orthorhombic CdP₂, Li_Cd defect, 1 in every 8 substituted; DFT (LDA) (remark: doubtful); total spin magnetic moment of the cell 0.000 μB; max. atomic spin moment ms 0.000 μB
SnPd₄Sc₂Mg (No. 166), (112̄0) slab, film 4.6 angstroms in thickness; hybrid DFT (HSE06); work function 3.72 eV
AuAg4In (P3m1); hybrid DFT (HSE06); computed band gap 0.00 eV
Al₄GaAsSb₄ (No. 160), (112̄0) slab, film 8.6 angstroms in thickness; PET-OMat-S (machine-learned potential); surface formation energy 0.51 J m-2
Al₂In₅N₂P₅ (No. 44); GW (G0W0@r2SCAN); computed largest eigenvalue gap in the neighborhood of the Fermi level 0.495 eV; computed energy separation between the highest filled and lowest empty states 0.495 eV
Al₅Pd₆ (No. 71), (001) slab, film 19.3 angstroms in thickness; hybrid DFT (HSE06) (remark: doubtful: it includes the strain energy of another functional's geometry); surface formation energy 1.37 J m-2
ScCoP (Pnma), (010) surface, 9.3 Å film; vdW-DF-cx; near-Fermi-level density of states (DOS, window half-width ≈ 0.2 eV) 0.743 states/eV per atom
Hg₃CdTe₄ (No. 115), neutral V_Te defect (next to 2 Cd and 2 Hg), 32 atoms per supercell, pure elements as reference; PET-MAD-S 1.6 (machine-learned potential); formation energy 2.34 eV